{"formula": "TiRhZn", "sg": "P-3m1", "xc": "r2SCAN", "phonon-limited resistivity at 300 K along the most conductive direction (r2SCAN, with any spin-orbit correction) [uOhm cm]": 38.69}
{"formula": "Sc2RuIr", "sg": "Fm-3m", "xc": "r2SCAN", "formation energy [eV per atom]": -0.90}
{"formula": "RbK2Ag3P2", "sg": "R-3m", "xc": "r2SCAN+rVV10", "bulk elastic modulus [GPa]": 31}
{"formula": "CaV4O10", "sg": "Pmm2", "xc": "Boltzmann equation in the hybrid HSE06", "remark": "without scattering by spins", "anisotropy factor κ_lat(max)/κ_lat(min) at T = 300 K from the BTE with the HSE06 hybrid functional": 4.38, "min. principal κL (300 K, BTE, HSE06) [W/(m·K)]": 1.47, "direction-averaged lattice thermal conductivity κ_lat at 300 K from the HSE06 phonon BTE [W/(m·K)]": 3.91, "directionally averaged HSE06 κL at 300 K with 50 nm grains [W/(m·K)]": 2.7}